DFT results

Task: estimate the HISS result for the (11-20) surface of TlCrOsO6 in P312 (7.6 Å film).
Answer: max. atomic spin moment ms 1.890 μB

Task: estimate the GGA-PBEsol result for the (100) surface of CdVO₃ in Pnma, no. 62 (t_film = 14.3 Å).
Answer: max. atomic spin moment ms 0.745 μB

Task: estimate the HSE result for BaMnPF in P4/nmm, no. 129.
Answer: max. atomic spin moment ms 4.471 μB

Task: estimate the PBEsol+SOC result for lukechangite Na₃Ce₂C₄O₁₂F.
Answer: max. atomic spin moment ms 0.896 μB and magnitude of the largest atomic orbital magnetic moment 1.072 μB